Computed values

| Formula | Space group | System | Functional | Result |
|---|---|---|---|---|
| SnNbS4 | P2/m, no. 10 | - | optB88-vdW | cell volume per atom 22 Å³ per atom |
| PdNb2Se6 | C2/m | -1.5% biaxial strain in the (100) plane, other dimensions held | r²SCAN+D3(BJ) | mean density of states in a window of roughly ±0.2 eV centred on EF 0.164 states/eV per atom; strain-induced change in total energy 4.756 meV per atom; average of the two in-plane principal stresses (tension taken as positive) -2.364 GPa |
| Cu3AsS4 | P-43m, no. 215 | +2% equibiaxial strain in (111) | DFT-HSE06 | mean density of states in a window of roughly ±0.2 eV centred on EF 0.111 states/eV per atom |
| AlRhCo | F-43m, no. 216 | in the unit cell of CoCuAl | DFT-r2SCAN | total magnetic moment per atom 0.7 μ_B/atom |